compound; case; functional; remark; result
(101)-oriented alpha-cristobalite SiO2 with 4.9 Q3 Si-OH surface sites per nm²; band of the Mo-N stretch of NH bonded to Mo and N (one mode per cell) at the reacting site after the step O-MoCl4* + N2H4 → O-MoCl3(NHNH2)* + HCl (earlier: MoCl5 binds at O-H and loses Cl as HCl), 1.6 nm² per periodic cell; r2SCAN+rVV10; the product may have lower forms; "average length of the stretching bonds 1.973 Å; Cartesian force constant of the bonded pair projected onto the bond axis 9.3 eV/Å²; relative contribution of the named vibration to the band 59 %"
amorphous InGaZnO4 with 6.9 OH per nm²; band of the O-H stretch of hydrogen-bonded OH bonded to two Zn (one mode per cell) at the reacting site after the step O-H* + Si(OEt)4 → O-Si(OEt)3* + EtOH, 1.2 nm² cell; r2SCAN+rVV10; "one small patch, and a learned potential made the glass; the product may have lower forms"; "average length of the stretching bonds 0.973 Å; Cartesian force constant of the bonded pair projected onto the bond axis 44.0 eV/Å²; H···O H-bond distance 1.87 Å"
β-Si3N4(0001) with 6.0 NH2 and 6.0 NH per nm²; "band of the symmetric Si-N stretch of NH bonded to two Si (mixed with the antisymmetric Si-O stretch of O bonded to C and Si; the lower in wavenumber of 2 such; one mode per cell) at the reacting site after the step N-H* + Si(nPr)(OMe)3 → N-Si(nPr)(OMe)2* + MeOH, 1.5 nm² cell"; r2SCAN+rVV10; the product may have lower forms; "average length of the stretching bonds 1.723 Å; Cartesian force constant of the bonded pair projected onto the bond axis 18.9 eV/Å²; relative contribution of the named vibration to the band 19 %"
GaN(10-10) with 1 ML NH2 atop surface Ga and 1 ML H atop surface N (one per site); band of the antisymmetric N-H stretch of weakly hydrogen-bonded NH2 bonded to Ga (2 modes per cell) at the reacting site before the step N-H* + SiMe3(NMe2) → N-SiMe3* + HNMe2, 1.0 nm² per periodic cell; r2SCAN+rVV10; -; "average length of the stretching bonds 1.017 Å; Cartesian force constant of the bonded pair projected onto the bond axis 40.3 eV/Å²"
HfO2(-111) (monoclinic, hydroxylated, terminal OH 2.3/nm², bridging OH 2.3/nm²); "band of the Hf-O stretch of OH bonded to Hf (mixed with the torsion of OH bonded to Hf; one mode per cell) at the reacting site before the step O-H* + AlEt3 → O-AlEt2* + C2H6, 1.3 nm² per periodic cell"; r2SCAN+rVV10; -; "average length of the stretching bonds 2.037 Å; Cartesian force constant of the bonded pair projected onto the bond axis 12.6 eV/Å²; relative contribution of the named vibration to the band 69 %"
4H-SiC(0001) surface with each topmost Si atom terminated by one H; "band of the antisymmetric N-C stretch of CH3 bonded to N (mixed with the rock of CH3 bonded to N; 2 modes per cell) at the reacting site after the step Si-H* + Hf(NMe2)4 → Si-Hf(NMe2)3* + HNMe2, 1.0 nm² per periodic cell"; r2SCAN+rVV10; the product may have lower forms; "average length of the stretching bonds 1.452 Å; Cartesian force constant of the bonded pair projected onto the bond axis 19.7 eV/Å²; relative contribution of the named vibration to the band 69 %"
Si0.5Ge0.5(100)-(2×1), with one H on each dimer atom; "band of the Hf-Si stretch of Si bonded to three Ge and Hf (mixed with the motion of the slab's own bonds; one mode per cell) at the reacting site after the step Si-H* + HfCl4 → Si-HfCl3* + HCl, 1.2 nm² cell"; rev-vdW-DF2; "one random arrangement of the alloy; the product may have lower forms"; average length of the stretching bonds 2.642 Å
(2×2)-O/Ir(111), 0.25 ML in fcc hollow sites; "band of the Ru-C stretch of CH bonded to two C and Ru (mixed with the skeletal bend at C bonded to three C and Ru; skeletal bend at CH bonded to two C and Ru; 5 modes per cell) at the reacting site after the step Ru(EtCp)2 → C14H17Ru* + H* (Ru(EtCp)2 dissociates at a C-H bond of an ethyl's CH3), 1.0 nm² per periodic cell"; r2SCAN+rVV10; the product may have lower forms; "average length of the stretching bonds 2.180 Å; Cartesian force constant of the bonded pair projected onto the bond axis 6.3 eV/Å²; relative contribution of the named vibration to the band 44 %"
AlN(10-10) with 1 ML NH2 atop surface Al and 1 ML H atop surface N (one per site); band of the antisymmetric N-H stretch of weakly hydrogen-bonded NH2 bonded to Al (2 modes per cell) at the reacting site before the step N-H* + N-Hf(NH2)3* → (N)2Hf(NH2)2* + NH3 (earlier: HfCl4 binds at N-H and loses Cl as HCl, then NH3 replaces the grafted group's Cl with NH2, releasing HCl (three times)), 0.9 nm² per periodic cell; rev-vdW-DF2; -; average length of the stretching bonds 1.022 Å
clean Mo(110); band of the symmetric C-H stretch of CH3 bonded to C (one mode per cell) at the reacting site after the step ZnEt2 → ZnEt* + Et*, 1.1 nm² per periodic cell; rev-vdW-DF2; the product may have lower forms; average length of the stretching bonds 1.106 Å
hydroxylated α-Al2O3(0001), with 15.3 bridging OH per nm²; "band of the Mo-F stretch of F bonded to Mo (the higher in wavenumber of 2 such; one mode per cell) at the reacting site after the step O-H* + MoF6 → O-MoF5* + HF, 1.4 nm² cell"; rev-vdW-DF2; the product may have lower forms; average length of the stretching bonds 1.884 Å
clean Al(111); band of the antisymmetric C-H stretch of CH3 bonded to N (4 modes per cell) at the reacting site after the step SiMe3* → SiMe2* + Me* (earlier: SiMe3(NMe2) dissociates at its bond to NMe2), 1.1 nm² per periodic cell; r2SCAN+rVV10; the product may have lower forms; "average length of the stretching bonds 1.095 Å; Cartesian force constant of the bonded pair projected onto the bond axis 29.0 eV/Å²"